{"compound": "YCo2BSi", "space_group": "I4mm, #107", "method": "r2SCAN+rVV10", "mean atomic volume [Å^3/atom]": 12.7}